First-principles data

At the rev-vdW-DF2 level, the band of the bend of CH bonded to two C and Hf (mixed with the C-C stretch of CH bonded to two C and Hf; the highest in wavenumber of 5 such; 4 modes per cell) at the reacting site after the step O-Hf(C5H5)2Cl* + H2O → O-Hf(C5H5)2(OH)* + HCl (earlier: HfCp2Cl2 binds at O-H and loses Cl as HCl) on SiO2(101) (α-cristobalite, 4.9 single silanols/nm²) (cell covering 1.6 square nanometres) (remark: such values missed their lab check in r2SCAN+rVV10; the product may have lower forms) shows an intensity-weighted ⟨ν̃_harm⟩ of 1433 cm-1.